DFT results

Calculations on monoclinic Cu₂Ge₂MoTe₅ [#13] with r2SCAN+rVV10 yield a ρ_calc of 6.34 g/cm3, an energy above the convex hull of competing phases of 162 meV atom⁻¹, a cohesive energy of 3.49 eV atom⁻¹ and a density of states at the Fermi energy of 0.24 per eV per atom.

Calculations on Mn3B7O13I [F-43c] with r2SCAN+U, by a search for non-collinear orders yield a net magnetic moment (non-collinear calculation) of 0.00 μB per formula unit.

Calculations on trigonal In₂Co₂Si₃ [#164] with r2SCAN yield an energy above the convex hull of competing phases of 58 meV atom⁻¹ and a density of states at the Fermi energy of 0.31 per eV per atom.

Calculations on hexagonal Ga₄Ge₃ [#176] with r2SCAN yield a ρ_calc of 4.31 g/cm3, an energy above the convex hull of competing phases of 204 meV atom⁻¹ and a cohesive energy of 3.08 eV atom⁻¹.